{"formula": "HfS2-supported PtSSe layer (S-Pt-Se bottom to top) in the registry halfway between AbC AcB and AbC BaC", "case": "registry given bottom first, anions in caps, strained to a shared lattice constant a", "xc": "HSE06-D3(BJ) on r2SCAN+rVV10 geometries", "remark": "not checked against measurements; sensitive to the layer spacing, which this method didn't relax", "energy referenced to the AbC AcB stacking order [meV per unit cell]": 28.20}